DFT results

PBE run on Al₅Ni₄Co (space group P4/m) finished: cell volume per atom = 12.0 Å^3/atom
r2SCAN run on TiTaCN (space group P4/mmm), neutral carbon antisite on the nitrogen site, 32-atom cell, from the pure elements finished: energy of formation = 0.86 eV
MACE-MPA-0 (machine-learned potential) run on Al₃ScO₆ (space group R3) finished: shear modulus (VRH average) = 112.4 GPa, Young's modulus (Voigt–Reuss–Hill average) = 285.0 GPa, C11 = 392.9 GPa, C12 = 158.7 GPa, C13 = 107.2 GPa, C33 = 325.2 GPa
PET-OMat-S (machine-learned potential) run on ordered PtGe₀.₅Si₀.₅ (100) surface (space group Pmma), 9.8 Å film finished: specific surface energy = 0.50 J/m²
r2SCAN run on ScSrSi₄ (space group I-4m2) finished: cell volume per atom = 20.1 Å^3/atom
TPSS run on Si₃CGe₂ (space group I-4m2) finished: DOS within ~0.4 eV of E_F = 0.064 states/eV per atom
PBE run on Ir₃Te₅Se (space group Cm) finished: formation enthalpy = -0.30 eV atom⁻¹
LDA run on ordered Ga₀.₅Al₀.₅N (11-20) surface (space group P3m1), 9.5 Å film (remark: doubtful: it includes the strain energy of another functional's geometry) finished: specific surface energy = 2.23 J/m²